Simulation summary

When Ti₃PtS₈ (R-3m, No. 166) ((0001)-plane biaxial strain: +3%) is calculated with evGW@r²SCAN, the calculated band gap is 1.48 eV.
Experiment gives unstrained SiO2 (phase not stated) a band gap of 8.8 eV. We ran evGW@r²SCAN on β-quartz silica (under uniaxial strain of +1.2% in the [0001] direction) and found that its calculated band gap is 9.72 eV.
When Al3NiPt (P3m1) is calculated with HSE, the calculated band gap is 0.00 eV.
We ran DFT-LDA on B2 WMo (+2% biaxial strain parallel to (001), zero out-of-plane strain) and found that its calculated band gap is 0.00 eV.
When WTeO₆ (P3, No. 143) is calculated with HSE, the calculated band gap is 3.53 eV.
Measurements on HfO2 (monoclinic, P21/c) find a band gap of 5.8 eV. We ran PBEsol+U on anatase hafnium oxide (I4₁/amd, No. 141) and found that its calculated band gap is 4.39 eV.
We ran HSE06+D3 on C6H9BrN2S2 (C2/c) and found that its calculated band gap is 3.43 eV.
We ran rev-vdW-DF2 on YLuCl₂Br₄ (C2, No. 5) ((001)-plane biaxial strain: -0.75%) and found that its calculated band gap is 3.68 eV.
When In2Ga2Te3Se3 (Cm) (on the lattice of In2Ga2Te3S3) is calculated with evGW@r²SCAN, the calculated band gap is 1.29 eV.
We ran DFT-LDA on SrAuNiBiSb (P4/nmm, No. 129) and found that its calculated band gap is 0.00 eV.
We ran HSE on GdCuO2 (R-3m) and found that its calculated band gap is 3.88 eV.
We ran GW (G₀W₀@r²SCAN) on Cd₃Mg₃TeS₃Se₂ (Cm, No. 8) and found that its calculated band gap is 2.64 eV.
We ran BLYP on Cs₂SiF₂Br₂Cl₂ (Fmmm, No. 69) and found that its calculated band gap is 4.12 eV.
Experimentally, unstrained AlAs (F-43m) has a band gap of 2.17 eV (298 K). When wurtzite AlAs (P63mc) (-2% uniaxial strain along [0001]) is calculated with GW (G₀W₀@PBE), the calculated band gap is 2.21 eV.
When KUF₆ (R-3, No. 148) is calculated with PBEsol+SOC, the calculated band gap is 0.71 eV.
When Pb₂Hg₂SeTe₃ (Pmm2, No. 25) is calculated with HSE, the calculated band gap is 0.00 eV.
We ran HISS+SOC on Ta₄Ga₃Al (Pmm2, No. 25) (under uniaxial strain of +1% in the [001] direction) and found that its calculated band gap is 0.00 eV.
We ran PBEsol+DMFT on CuNiSn (P-62m, No. 189) and found that its calculated band gap is 0.00 eV.
When YAl₂BN₄ (P2/m, No. 10) is calculated with MS0, the calculated band gap is 0.71 eV.
We ran HSE on MgSiAsP (Cc, No. 9) (P1 ordered phase, 67% dissimilar pairs) and found that its calculated band gap is 1.88 eV.
Experimentally, Nb5Si3 (I4/mcm) at ambient pressure has a band gap of 0 eV (metallic, no gap). When Nb₅Si₃ (pentaniobium trisilicide) (I4/mcm, No. 140) (external pressure of 8 GPa) is calculated with HSE, the calculated band gap is 0.00 eV.
When Ge8H26Al2N4 (P-1) is calculated with DD-PBE0, the calculated band gap is 6.11 eV.
We ran PBE0 on Sn₄Ge₄SeSTe₆ (Pm, No. 6) ((001)-plane biaxial strain: -1%) and found that its calculated band gap is 1.01 eV.
We ran HSE06+D3 on C3H12AlN (R3m) (+1.2% biaxial strain in the (11-20) plane) and found that its calculated band gap is 6.65 eV.